Within r2SCAN-D4/SMD//B3LYP-D4, the aqueous cleavage of the Si-O bond of Si(CH2Cl)(OH)2-OSiH3 (a cluster model of a low-k film or a silane's monolayer) by HF with H3O⁺ (explicit solvation by 3 extra waters, 1 molar etchant in preassociated form, associative channel) (remark: this method missed its lab check; in ωB97M-V/SMD it lies below a neighboring minimum, so is no barrier from that side) is found to have a ΔG(separated reactants → TS2) at 25 °C (H transfer) of 42.0 kJ mol⁻¹.

Within PBE0-D3(BJ)/SMD//B3LYP-D4, Si–O bond hydrolysis of the low-k SiCOH model cluster Si(OSiH₃)₂(CH₃)-OSiH₃ in liquid water (+3 explicit H2O, pure H2O, associative) (remark: this method missed its lab check; in ωB97M-V/SMD it lies below a neighboring minimum, so is no barrier from that side) is found to have a ΔG(separated reactants → TS2) at 25 °C (H transfer) of 101.3 kJ mol⁻¹.

Si-Br hydrolysis of SiH₂(SiH₃)-Br by H2O (halogen-etched Si cluster model, aqueous) (+3 explicit H2O, pure H2O, associative) was studied in PBE0-D3(BJ)/SMD//B3LYP-D4 (remark: this method missed its lab check; in ωB97M-V/SMD it lies below a neighboring minimum, so is no barrier from that side), where its Gibbs energy of the Si–Br cleavage/H-transfer transition state TS2 at 25 °C relative to the reactants at infinite separation equals 7.0 kJ mol⁻¹.

Within ωB97M-V/SMD//B3LYP-D4, Si-O hydrolysis aided by H2NCH2CH2NH2 (aqueous, SiO₂ modeled as the cluster Si(OSiH₃)₂F-OSiH₃) (3 added explicit waters, c(etchant) = 1 mol/L, along the associative path) (remark: this method missed its lab check; in ωB97M-V/SMD it lies below a neighboring minimum, so is no barrier from that side) is found to have a ΔG(separated reactants → TS2) at 25 °C (H transfer) of 11.0 kJ mol⁻¹.

the aqueous cleavage of the Si-N bond of Si(NH2)3-NHBH2 (a cluster model of SiBN) by HF with H3O⁺ (3 further explicit waters, etchant at 1 mol/L, its parts already together, associative path) was studied in ωB97M-V/C-PCM//B3LYP-D4 (remark: this method missed its lab check; in ωB97M-V/SMD it lies below a neighboring minimum, so is no barrier from that side), where its ΔG(separated reactants → TS2) at 25 °C (H transfer) equals -46.5 kJ mol⁻¹.

Within LC-ωPBE-D3(BJ)/SMD//B3LYP-D4, the aqueous cleavage of the Si-O bond of Si(OH)3-OSiH3 (a cluster model of SiO2) by HF with acetic acid (3 further explicit waters, etchant at 1 mol/L, its parts already together, associative path) (remark: this method missed its lab check; in ωB97M-V/SMD it lies below a neighboring minimum, so is no barrier from that side) is found to have a ΔG(separated reactants → TS2) at 25 °C (H transfer) of 31.0 kJ mol⁻¹ and a free energy of the Si–O bond-breaking transition state TS4 relative to the isolated reactants at 25 °C of 46.1 kJ mol⁻¹.

the aqueous cleavage of the Si-O bond of Si(OSi(OH)3)2F-OSi(OH)3 (a cluster model of SiO2) by acid hydrolysis with H3O⁺ (3 added explicit waters, c(etchant) = 1 mol/L, along the associative path) was studied in r2SCAN-D4/SMD//B3LYP-D4 (remark: this method missed its lab check; in ωB97M-V/SMD it lies below a neighboring minimum, so is no barrier from that side; probably too high, as the hydronium must stay beside the bond), where its ΔG(separated reactants → TS2) at 25 °C (H transfer) equals 82.3 kJ mol⁻¹ and its relative Gibbs energy of TS3 (Si-O scission and H transfer, 25 °C, separated reactants = 0) equals 80.6 kJ mol⁻¹.

H₃PO₄-assisted hydrolysis of the Si–N bond of SiF-NH at a corner of the Si₄(NH)₆ cage (silicon nitride cluster model, other corners H-terminated) in aqueous solution (3 added explicit waters, c(etchant) = 1 mol/L, along the associative path) was studied in ωB97M-V/SMD//B3LYP-D4 (remark: this method missed its lab check; in ωB97M-V/SMD it lies below a neighboring minimum, so is no barrier from that side), where its ΔG(separated reactants → TS2) at 25 °C (H transfer) equals 4.6 kJ mol⁻¹ and its Gibbs free energy of TS3 (H transfer) relative to the separated reactants at 25 °C equals -25.5 kJ mol⁻¹.

Within ωB97M-V/SMD//B3LYP-D4, the aqueous cleavage of the As-O bond of As(OH)2-OAs(OH)2 (a cluster model of the native oxide of a III-V compound of As) by water (+3 explicit H2O, pure H2O, associative) (remark: this method missed its lab check; no saddle was found, so a constrained structure stands in for it; in ωB97M-V/SMD it lies below a neighboring minimum, so is no barrier from that side) is found to have a Gibbs free energy change ΔG on going from the separated reactants to the second TS (As–O scission) at 25 °C of 82.7 kJ mol⁻¹.

Within LC-ωPBE-D3(BJ)/SMD//B3LYP-D4, the reaction of HCl with Ge(OH)₂F–OSiH₃ (model compound for oxidized SiGe) that cleaves the Ge–O linkage in aqueous solution (explicit solvation by 3 extra waters, 1 molar etchant in preassociated form, associative channel) (remark: this method missed its lab check; in ωB97M-V/SMD it lies below a neighboring minimum, so is no barrier from that side) is found to have a ΔG(separated reactants → TS2) at 25 °C (H transfer) of 16.5 kJ mol⁻¹.

neutral Si–N hydrolysis of Si(OH)₂F-NHSiH₃ (Si3N4 cluster model) in water (+3 explicit H2O, pure H2O, associative) was studied in LC-ωPBE-D3(BJ)/SMD//B3LYP-D4 (remark: this method missed its lab check; in ωB97M-V/SMD it lies below a neighboring minimum, so is no barrier from that side), where its ΔG(separated reactants → TS2) at 25 °C (H transfer) equals 42.8 kJ mol⁻¹.

H₃PO₄-assisted hydrolysis of the Si–O bond in the SiO₂ cluster model Si(OSiH₃)₂F-OSiH₃ in aqueous solution (3 added explicit waters, c(etchant) = 1 mol/L, along the associative path) was studied in ωB97M-V/C-PCM//B3LYP-D4 (remark: this method missed its lab check; in ωB97M-V/SMD it lies below a neighboring minimum, so is no barrier from that side), where its ΔG(separated reactants → TS2) at 25 °C (H transfer) equals 56.8 kJ mol⁻¹, its Gibbs free energy of TS3 (H transfer) relative to the separated reactants at 25 °C equals 70.8 kJ mol⁻¹ and its free energy of the Si–O bond-breaking transition state TS4 relative to the isolated reactants at 25 °C equals 60.6 kJ mol⁻¹.

the aqueous oxidation of the Si-C bond of Si(OH)3-CH2SiH3 (a cluster model of SiC or SiCO) by peracetic acid (multistep oxidation in 1 M etchant with 3 extra explicit solvent waters) was studied in ωB97M-V/C-PCM//B3LYP-D4 (remark: this method missed its lab check; probably too high, as this functional overestimates saddles with a long O-O bond), where its Gibbs energy of the second transition state relative to the separated reactants (C-O forms, Si-C breaks, O-O breaks and 3 H transfers, 25 °C) equals 165.5 kJ/mol.

Within r2SCAN-D4/SMD//B3LYP-D4, HF-induced Si–Si bond scission in the silicon model cluster Si(SiH₃)₂F–SiH₃ in the aqueous phase (3 added explicit waters, c(etchant) = 1 mol/L, along the associative path) (remark: this method missed its lab check; the vibrations don't confirm a saddle) is found to have a free energy of the second transition state (Si–Si bond breaking with hydrogen transfer) with respect to the isolated reactants at 25 °C of 90.1 kJ mol⁻¹.

Within LC-ωPBE-D3(BJ)/SMD//B3LYP-D4, the aqueous cleavage of the Si-O bond of Si(OH)F2-OSiH3 (a cluster model of SiO2) by F⁻ (2 further explicit waters, etchant at 1 mol/L, associative path) (remark: this method missed its lab check; in ωB97M-V/SMD it lies below a neighboring minimum, so is no barrier from that side) is found to have a Gibbs free energy change ΔG on going from the separated reactants to the second TS (Si–O bond formation) at 25 °C of 11.6 kJ mol⁻¹.

Within PBE0-D3(BJ)/SMD//B3LYP-D4, the aqueous cleavage of the Si-N bond of Si(NH2)F2-N(SiH3)2 (a cluster model of silicon nitride) by acid hydrolysis with H3O⁺ (3 further explicit waters, etchant at 1 mol/L, associative path) (remark: this method missed its lab check; in ωB97M-V/SMD it lies below a neighboring minimum, so is no barrier from that side) is found to have a ΔG(separated reactants → TS2) at 25 °C (H transfer) of -5.2 kJ mol⁻¹.